Compound	Symmetry	Case	Theory	Remark	Result
ordered In₀.₇₅Ga₀.₂₅Sb₀.₂₅As₀.₇₅	Pm, No. 6	-	DFT (PBEsol)	-	atomic volume 27.6 Å3/atom
MnAlSi	I4mm, No. 107	-	PET-OMat-S (machine-learned potential)	-	second-order elastic constant C44 182.7 GPa; ν_VRH 0.206; longitudinal sound velocity vl (polycrystalline) 8.393 km s⁻¹; polycrystalline transverse sound velocity 5.106 km s⁻¹; Debye temperature derived from elastic moduli 730.1 K
ordered In₀.₂₅Ga₀.₇₅P₀.₅As₀.₅	Pmm2, No. 25	substitutional Pb on the In site (PbIn) (next to 2 As and 2 P), 1 in 4	r2SCAN meta-GGA	-	unit-cell parameter a 4.019 angstrom; b-axis lattice constant 8.043 angstrom; unit-cell edge length c 11.44 angstrom; ⟨d⟩ from the doped site to its 4 NNs 2.712 angstrom; volumetric strain based on volume per atom 1.534 %
Ba4PdAu	C2/c	(001) surface, 9.5 Å film	r2SCAN meta-GGA	-	average distance from each atom to its closest neighbor 3.140 angstrom; geometric slab thickness excluding atomic radii 6.570 angstrom; smallest interatomic separation 3.080 angstrom
Si₇C	Pm, No. 6	substitutional As on the Si site (AsSi) (site 2 of 7), 1 in 28	r2SCAN+SOC	-	substitutional energy 0.71 eV
Ti8C3N2	C2/m	(110) surface, 5.1 Å film	PET-MAD-S 1.6 (machine-learned potential)	-	surface energy γ 2.59 J/m^2
Ge₂C	P2₁, No. 4	neutral Ge vacancy (VGe) (next to 4 Ge), 24-atom cell	r2SCAN meta-GGA	-	average DOS within approximately ±0.4 eV of the Fermi level 0.201 states/eV per atom
ordered RbAgCd₀.₅Hg₀.₅Se₂	C222, No. 21	-	HSE06 hybrid DFT	-	heat of formation -0.70 eV/atom
NaScP₂S₆	Fdd2, No. 43	substitutional Zr on the Sc site (ZrSc), 1 in 4	r2SCAN+D3(BJ)-ATM	-	substitutional energy 1.63 eV
Cd3ZnS2Te2	Pmm2	P substituting for Te (next to 2 Cd and 2 Zn), 1 in 8	r2SCAN meta-GGA	-	substitutional energy 1.36 eV
Ca₃MgF₈	Pm3̄m, No. 221	-	rSCAN	doubtful: it includes the strain energy of another functional's geometry	mixing energy relative to CaF₂ and MgF₂ in the Fm3̄m structure 31.33 meV per atom
CoPtNiAl (112̄0)	R3m, No. 160	8.1 Å film	v2-sregTM	-	WF 4.61 eV
Cu2CdGeSe2Te2	C2	-	r2SCAN meta-GGA	-	unit-cell parameter a 12.90 angstrom; b-axis lattice constant 5.988 angstrom; unit-cell edge length c 5.975 angstrom
La2Y3	R-3m	-	vdW-DF2	without LO-TO splitting	ω_max(Γ) 126 cm⁻¹
Mg₂Pb₃S₃Se₂ (112̄0)	R3m, No. 160	6.0 Å film	HSE06 hybrid DFT	-	average distance from each atom to its closest neighbor 2.593 angstrom; geometric slab thickness excluding atomic radii 4.327 angstrom; smallest interatomic separation 2.377 angstrom
FeIr₄Co₃	I4/mmm, No. 139	neutral antisite Ir on the Co sublattice (IrCo) (next to 4 Fe and 8 Ir), 32-atom cell, from the pure elements	SevenNet-0 (machine-learned potential)	-	E_form -0.06 eV